Simulation summary

K2MgHfO4 (#12) (-2% uniaxial strain parallel to [001]) was studied in PBEsol, where its longest K bond length in the first coordination shell equals 2.687 angstrom and its average Poisson strain equals 0.432 %. Within PBEsol, KScZr2O6 (Amm2) is found to have a longest K bond length in the first coordination shell of 3.682 angstrom. KBiRu2O6 (#44) (-4.5% uniaxial strain parallel to [001]) was studied in r2SCAN, where its longest K bond length in the first coordination shell equals 2.637 angstrom and its average Poisson strain equals 1.726 %. KLaTi2O6 (Amm2) (-2% uniaxial strain along [100]) was studied in PBEsol, where its longest K bond length in the first coordination shell equals 2.877 angstrom and its average Poisson strain equals 0.795 %. Within PBEsol, K2GeAs2 (#72) (biaxial ε_∥ = +1%, (001) plane) is found to have a longest K bond length in the first coordination shell of 3.567 angstrom and a strain perpendicular to the (001) plane of -0.238 %. K2Hf2O5 (#52) (biaxial ε_∥ = -2.25%, (001) plane) was studied in PBEsol, where its longest K bond length in the first coordination shell equals 2.674 angstrom and its strain perpendicular to the (001) plane equals 2.473 %. KLaSn2O6 (#38) was studied in PBE, where its longest K bond length in the first coordination shell equals 3.118 angstrom. Within PBEsol, KTlAl2F8 (#65) (biaxial ε_∥ = -1%, (001) plane) is found to have a longest K bond length in the first coordination shell of 2.856 angstrom and a strain perpendicular to the (001) plane of 0.488 %. Within PBEsol, K2CoTiO4 (Pmm2) (at 4 GPa) is found to have a longest K bond length in the first coordination shell of 3.028 angstrom and a volumetric change of -3.737 %. KScTi2O6 (#25) (P = 5 GPa) was studied in PBEsol, where its longest K bond length in the first coordination shell equals 3.120 angstrom and its volumetric change equals -4.136 %. KBSi2O6 (#19) (-1.5% uniaxial strain parallel to [001]) was studied in r2SCAN, where its longest K bond length in the first coordination shell equals 2.666 angstrom and its average Poisson strain equals 0.272 %.